DFT results

A15 Cr3Ge, -1% uniaxial strain along [110] by PBEsol → average volume per atom 11.6 Å3/atom
ordered W0.25Mo0.75Se2 (space group P-6m2), +3% shear strain between [0001] and [11-20] by PBE+D3(BJ) → ⟨d_NN⟩ 2.526 angstrom, minimum first-shell distance around Mo 2.524 angstrom, d_max from Mo to its first coordination shell 2.528 angstrom